DFT results

## CoFe4SiB2 in I4/mcm, #140
DFT-r2SCAN results
magnetic anisotropy field μ₀H_K calculated self-consistently with r²SCAN: 0.5 T
magnetic hardness parameter κ (self-consistent r2SCAN): 0.39
upper bound on (BH)_max from self-consistent r2SCAN: 390 kJ/m³
μ_0M (r2SCAN): 1.53 T

## IrCoFe2ScY in Cm, #8
DFT-r2SCAN results
magnetic anisotropy field μ₀H_K calculated self-consistently with r²SCAN: 9.9 T
magnetic hardness parameter κ (self-consistent r2SCAN): 2.62
upper bound on (BH)_max from self-consistent r2SCAN: 103 kJ/m³
μ_0M (r2SCAN): 0.72 T

## BiMn2As in Pnma, #62
DFT-r2SCAN results
magnetic anisotropy field μ₀H_K calculated self-consistently with r²SCAN: 5.5 T
magnetic hardness parameter κ (self-consistent r2SCAN): 1.60
upper bound on (BH)_max from self-consistent r2SCAN: 233 kJ/m³
μ_0M (r2SCAN): 1.08 T